Crystal & Symmetry & Method & Cell volume per atom [A^3/atom] \\
\hline
trigonal ZnGePAs & P3m1, trigonal & PBEsol+D3(BJ) & 20.6 \\